gas-phase ligand-exchange TS for MoO<sub>2</sub>F<sub>2</sub> + SiH(CH<sub>3</sub>)<sub>3</sub> → MoH(O)<sub>2</sub>F + SiF(CH<sub>3</sub>)<sub>3</sub>, on the singlet surface by ωB97X-D3(BJ) → forming Si–F bond length 1.94 Å, Mayer bond order of the forming Si-F bond 0.47
4H-carborundum, (V<sub>Si</sub> + B<sub>C</sub>) complex, hexagonal (h) Si site and quasicubic (k) C site, spin moment 1 μB (q = 0) and 2 μB (q = -1), metastable at q = 0 by DD-r2SCAN (remark: the same atoms are lower as another defect; may be a broken-symmetry spin state; such values missed their lab check) → relaxation energy in charge state 0, from the equilibrium geometry of charge state -1 0.28 eV, Huang–Rhys factor on the q = 0 potential energy surface, starting from the q = -1 structure 5.1, energy of the effective phonon mode at charge 0, 1D configuration coordinate for the 0/-1 transition 45 meV, relaxation energy in charge state -1, from the equilibrium geometry of charge state 0 0.28 eV, Huang–Rhys factor on the q = -1 potential energy surface, starting from the q = 0 structure 5.2, energy of the effective phonon mode at charge -1, 1D configuration coordinate for the 0/-1 transition 43 meV
h-boron nitride (P6<sub>3</sub>/mmc), (V<sub>B</sub> + C<sub>B</sub>) complex, at the measured lattice, charge 0, spin 1, about Cs symmetry, nucleus: C with 3 N at 1.30 to 1.40 Å, part of the defect, 3.97 Å from the atom with the most spin by DD-PBE0 on HSE06 geometries (remark: not fully relaxed) → carbon-13 contact hyperfine coupling -0.93 MHz, ¹³C anisotropic hyperfine parameter b (A∥ = a + 2b) 1.28 MHz, Voronoi atomic spin population ρ -0.006 electrons
amorphous oxide with a metal composition of In:Ga:Zn = 5:1:6, O atom (bonded to 1 In and 3 Zn; 3.63 Å from the defect) at interstitial H (charge -1; as a hydroxyl; nearest metals Zn at 2.5 Å, Zn at 2.6 Å, Ga at 2.7 Å, In at 2.7 Å and In at 2.8 Å) by LAK on r2SCAN geometries (remark: such values missed their lab check; a learned potential made the glass; it may ionize in a larger cell; metals trap two of the electrons, and in HSE06 such forms are almost never as stable as charge +1; includes a lasting rearrangement of the glass) → ¹⁷O quadrupolar coupling constant C_Q 2.75 MHz
Mo(110)/w-Al<sub>0.67</sub>Sc<sub>0.33</sub>N(0001)/Mo(110) capacitor in short circuit, 8 cation planes thick, ordered alloy with zigzag chains of the rarer cation, bcc Mo strained to fit the film, single domain, with 1/3 F added for each outermost cation at its top interface, polarized away from the top interface by r2SCAN+rVV10 (remark: not checked against measurements; an interface reacted) → out-of-plane polarisation at the film centre normalised to the bulk value 101 %
the reaction AlH2(CH3)* → AlH(CH3)* + H* on Al-terminated NiAl(100) by harmonic transition-state theory on optB88-vdW//rev-vdW-DF2 (remark: the same calculation in rev-vdW-DF2 missed its lab check on barriers) → log10 of the rate constant of the forward reaction in s⁻¹ at 200 °C 9.6, log10 of the rate constant of the forward reaction in s⁻¹ at 300 °C 10.2, log10 of the rate constant of the forward reaction in s⁻¹ at 400 °C 10.7, log10 of the reverse rate constant in s⁻¹ at 300 °C, per site at unit coverages 8.4, reactive sticking coefficient at 300 °C (log10) 0.0
cassiterite (tin(IV) oxide), Al<sub>Sn</sub> center, charge-neutral paramagnetic centers with 1 unpaired electron, N<sub>def</sub> = 1×10^20 cm^-3 by PBEsol (partly with r2SCAN force constants) + T-matrix and Boltzmann transport (remark: the same calculation in r2SCAN missed its lab check; leaves out scattering by the defect's spin or reorientation; sensitive to a small gap between the defect's levels) → average rate of phonon scattering by defects at 1.5 THz 3.0 ns⁻¹, average rate of phonon scattering by defects at 2 THz 9.1 ns⁻¹, average rate of phonon scattering by defects at 3 THz 77 ns⁻¹, average rate of phonon scattering by defects at 4 THz 87 ns⁻¹, average rate of phonon scattering by defects at 6 THz 110 ns⁻¹, average rate of phonon scattering by defects at 8 THz 150 ns⁻¹
reaction Co(iPr-amd)2(g) + CH3CH2OH(g) → Co(s) + 2 HiPr-amd(g) + CH3CHO(g), HiPr-amd: N,N'-diisopropylacetamidine, iPr-amd: N,N'-diisopropylacetamidinate by ωB97M(2) with measured sublimation enthalpies (remark: the same calculation in ωB97M-V missed its lab check) → heat of reaction at 298 K (ΔH) -0.21 eV
(101)-oriented alpha-cristobalite SiO<sub>2</sub> with 4.9 Q3 Si-OH surface sites per nm², band of the torsion of OH bonded to Hf (one mode per cell) at the reacting site after the step O-Hf(NEtMe)(OH)2* + H2O → O-Hf(OH)3* + HNEtMe (earlier: Hf(NEtMe)4 binds at O-H and loses NEtMe as HNEtMe, then H2O replaces the grafted group's NEtMe with OH, releasing HNEtMe (twice)), simulation cell of 1.6 nm² by rev-vdW-DF2 (remark: not checked against measurements; the product may have lower forms; less sure, as it couples to atoms that were held) → integrated IR absorption intensity per cell, polarised along the surface normal 20 km/mol
MgAl<sub>2</sub>O<sub>4</sub> in non-crystalline form, reaction Mg-O + HF → Mg-F + H-O of one molecule with one Mg-O bond, one Mg–O bond (1.96 Å, chosen for a low saddle-point energy), Mg under attack 5-fold coordinated by O, leaving O shared by 2 Al and 1 Mg at 109° and 133° to the bond by r2SCAN+rVV10 (remark: this method missed its lab check on reaction energies; a learned potential made the glass; other bonds change too; the search is unsure in glasses with a metal; the attacked bond doesn't fully break) → ΔE<sub>r</sub> with respect to the isolated gas molecule and the empty glass host (exothermic if < 0) -0.79 eV
a shorted capacitor of polar (Pca21) Hf0.5Zr0.5O2 (001) between W(110) electrodes, 8 cation planes thick, ordered alloy, bcc W strained to fit the film, single domain, polarization counted from cubic fluorite, with Ge in place of all the outermost cations at its top interface, polarized away from the top interface by r2SCAN+rVV10 (remark: not checked against measurements; an interface reacted) → change in the top electron barrier on going from the stoichiometric to the off-stoichiometric interface 1.16 eV
the first intermediate in the aqueous cleavage of the Si-Si bond of SiH(OH)2-SiH3 (a cluster model of silicon) by OH⁻ with N(CH3)4⁺, 3 further explicit waters, etchant at 1 mol/L, its parts already together, associative path; at this point: adduct by B3LYP-D4/C-PCM → length of the Si–Si bond to the leaving group 2.367 Å
Nb_4 cluster on the clean m-HfO<sub>2</sub>(-111) surface, most stable isomer not lying flat on the surface by r2SCAN+rVV10 → minimum Nb–Nb distance within the cluster 2.29 Å, shortest adsorbate–O(surface) distance 2.17 Å, Bader charge transfer from the cluster to the support (positive when the cluster loses electrons) 0.96 e, cluster net spin magnetic moment from Hirshfeld analysis 0.1 Bohr magnetons, cluster/support interaction energy with the isolated cluster kept at its adsorbed geometry (positive for attraction) 8.03 eV
reaction Rh(acac)(CO)<sub>2</sub>* → Rh(CO)<sub>2</sub>* + acac* on Rh(211) precovered with 5.6 CH<sub>3</sub> per nm², 1.78 nm² cell, acac: acetylacetonate by rev-vdW-DF2 (remark: this method missed its lab check on clean surfaces' barriers) → activation barrier relative to the adsorbed reactant 0.34 eV, transition-state level on the energy profile, with the gas-phase reactant as zero -2.01 eV, TS energy shift, covered minus clean surface, gas-referenced 1.79 eV
GaAl3P4 (P-43m), Mg on Ga's site, an ordered alloy by DD-RSH-CAM (remark: this charge state isn't settled) → shortest Mg–P bond length, q = 0 2.46 Å, distance of the Mg atom from the lattice site, charge 0 0.01 Å
fluorinated α-Al<sub>2</sub>O<sub>3</sub>(1-102), F(terminal) 8.2 nm⁻² and F(bridging) 8.2 nm⁻², surface Al atom (bonded to 3 F, and to Cl of the adsorbate; 0.4 Å above the adsorbate-free surface's top heavy atom) beside reacted HfCl4 (split into Cl3Hf (on F) and Cl (on Al)), surface coverage 0.82 nm⁻² by r2SCAN on r2SCAN+rVV10 geometries (remark: the surface is metastable, as it has a lower form; other products may be lower) → initial-state Bader charge of Al (no core hole) 2.48 e, q<sub>Bader</sub>(Al) with the core hole (hole charge included) 2.89 e